tetragonal Fe4BP (I422) by r²SCAN → net spin moment 1.5 μ_B/atom